Calculated properties

DD-r²SCANH with spin-orbit coupling gives the cesium bismuth gold fluoride Cs2BiAuF6 (Fm-3m) an excess of the least direct gap over the band gap by DD-r2SCANH of 0.80 eV. DD-r²SCANH with spin-orbit coupling predicts that Lu2Ti2O5Se2 (I4/mmm) has an excess of the least direct gap over the band gap by DD-r2SCANH of 0.00 eV. DD-r²SCANH gives NaMg2PCl2 (P-3m1) an excess of the least direct gap over the band gap by DD-r2SCANH of 0.27 eV. DD-r²SCANH with spin-orbit coupling predicts that the potassium niobium tungsten oxide KNbWO6 (P4_1) has an excess of the least direct gap over the band gap by DD-r2SCANH of 0.01 eV. DD-r²SCANH with spin-orbit coupling predicts that LiCuS (F-43m) has an excess of the least direct gap over the band gap by DD-r2SCANH of 0.00 eV. DD-r²SCANH predicts that Al2SiO5 (P21) has an excess of the least direct gap over the band gap by DD-r2SCANH of 0.00 eV. DD-r²SCANH predicts that K2H4Si3B2O12 (Fdd2) has an excess of the least direct gap over the band gap by DD-r2SCANH of 0.00 eV. DD-r²SCANH with spin-orbit coupling gives the lithium barium aluminum fluoride LiBaAlF6 (F-43m) an excess of the least direct gap over the band gap by DD-r2SCANH of 0.00 eV. DD-r²SCANH with spin-orbit coupling predicts that Na3WO3F3 (R3) has an excess of the least direct gap over the band gap by DD-r2SCANH of 0.15 eV. DD-r²SCANH with spin-orbit coupling predicts that the zinc gallium aluminum telluride ZnGaAlTe4 (I-4) has an excess of the least direct gap over the band gap by DD-r2SCANH of 0.28 eV. DD-r²SCANH gives SiPN3 (Cc) an excess of the least direct gap over the band gap by DD-r2SCANH of 0.08 eV. DD-r²SCANH with spin-orbit coupling gives Ba2SrCl6 (Immm) an excess of the least direct gap over the band gap by DD-r2SCANH of 0.03 eV. DD-r²SCANH gives Li2CO3 (Cmc2_1) an excess of the least direct gap over the band gap by DD-r2SCANH of 0.25 eV. DD-r²SCANH with spin-orbit coupling gives Li2OsF5 (I422) an excess of the least direct gap over the band gap by DD-r2SCANH of 0.00 eV. DD-r²SCANH predicts that Li2MgF4 (R3m) has an excess of the least direct gap over the band gap by DD-r2SCANH of 0.00 eV. DD-r²SCANH with spin-orbit coupling predicts that chalcopyrite CuAlSe2 (I-42d) has an excess of the least direct gap over the band gap by DD-r2SCANH of 0.00 eV. DD-r²SCANH with spin-orbit coupling predicts that the thallium strontium vanadium oxide TlSr2VO6 (P2_1/c) has an excess of the least direct gap over the band gap by DD-r2SCANH of 0.39 eV. DD-r²SCANH with spin-orbit coupling predicts that the magnesium indium selenide Mg2In2Se5 (C2) has an excess of the least direct gap over the band gap by DD-r2SCANH of 0.00 eV. DD-r²SCANH with spin-orbit coupling predicts that P2TeO4F6 (Fdd2) has an excess of the least direct gap over the band gap by DD-r2SCANH of 0.00 eV. DD-r²SCANH with spin-orbit coupling gives Tl3ScF6 (Cc) an excess of the least direct gap over the band gap by DD-r2SCANH of 0.05 eV. DD-r²SCANH with spin-orbit coupling gives LiBaF3 (Pm-3m) an excess of the least direct gap over the band gap by DD-r2SCANH of 0.00 eV. DD-r²SCANH with spin-orbit coupling gives Li2WO4 (Fd-3m) an excess of the least direct gap over the band gap by DD-r2SCANH of 0.03 eV. DD-r²SCANH with spin-orbit coupling gives LiGaB2O5 (P-1) an excess of the least direct gap over the band gap by DD-r2SCANH of 0.07 eV. DD-r²SCANH with spin-orbit coupling gives the rubidium calcium chloride RbCaCl3 (R-3c) an excess of the least direct gap over the band gap by DD-r2SCANH of 0.00 eV.